DFT results

- platinum dialuminide in No. 225, neutral Pt vacancy, removed Pt referred to the pure element: r2SCAN+rVV10 on rescaled r2SCAN geometries (remark: not checked against measurements) formation enthalpy 3.85 eV
- titanium disilicide in No. 70, neutral Si vacancy, removed Si referred to the pure element: r2SCAN+rVV10 on rescaled r2SCAN geometries (remark: not checked against measurements) formation enthalpy 2.60 eV
- ditungsten carbide in No. 162, neutral W vacancy, removed W referred to the pure element: r2SCAN (remark: not checked against measurements) formation enthalpy 1.37 eV
- tantalum nitride in No. 187, neutral N vacancy, removed N referred to the pure element: RPBE on rescaled r2SCAN geometries (remark: not checked against measurements) formation enthalpy 4.19 eV
- AlSc in No. 221, neutral Sc vacancy, removed Sc referred to the pure element: RPBE on rescaled r2SCAN geometries (remark: not checked against measurements) formation enthalpy 1.06 eV
- tantalum disilicide in No. 180, neutral Si vacancy, removed Si referred to the pure element: r2SCAN (remark: not checked against measurements) formation enthalpy 1.94 eV
- ruthenium dioxide in No. 136, neutral Ru vacancy, removed Ru referred to the pure element: r2SCAN (remark: not checked against measurements; run without spin, though r2SCAN would give the crystal moments) formation enthalpy 3.80 eV
- iridium monosilicide in No. 62, neutral Ir vacancy, removed Ir referred to the pure element: RPBE on rescaled r2SCAN geometries (remark: not checked against measurements) formation enthalpy 1.68 eV
- titanium nitride in No. 225, neutral Ti vacancy, removed Ti referred to the pure element: r2SCAN+rVV10 on rescaled r2SCAN geometries (remark: not checked against measurements) formation enthalpy 3.24 eV
- trimolybdenum silicide in No. 223, neutral Si vacancy, removed Si referred to the pure element: PBEsol on rescaled r2SCAN geometries (remark: not checked against measurements) formation enthalpy 3.92 eV
- AlTiN2 in No. 141, neutral Al vacancy, reconstructed, with one Ti atom moved from its own site to a site of Al, removed Al referred to the pure element: r2SCAN+rVV10 on rescaled r2SCAN geometries (remark: not checked against measurements) formation enthalpy 1.09 eV
- vanadium disilicide in No. 180, neutral vanadium vacancy, removed V referred to the pure element: r2SCAN (remark: not checked against measurements) formation enthalpy 3.30 eV
- Ru2Al3 in I4/mmm, neutral Al vacancy, the lowest of the inequivalent Al sites, removed Al referred to the pure element: r2SCAN+rVV10 on rescaled r2SCAN geometries (remark: not checked against measurements) formation enthalpy 3.36 eV
- molybdenum phosphide in No. 187, neutral Mo vacancy, removed Mo referred to the pure element: r2SCAN+rVV10 on rescaled r2SCAN geometries (remark: not checked against measurements) formation enthalpy 2.41 eV
- tungsten disilicide in No. 139, neutral Si vacancy, removed Si referred to the pure element: PBEsol on rescaled r2SCAN geometries (remark: not checked against measurements; vacancy energies converge slowly with the cell's size in this crystal) formation enthalpy 2.23 eV
- vanadium aluminum carbide in No. 194, neutral vanadium vacancy, removed V referred to the pure element: r2SCAN+rVV10 on rescaled r2SCAN geometries (remark: not checked against measurements) formation enthalpy 3.87 eV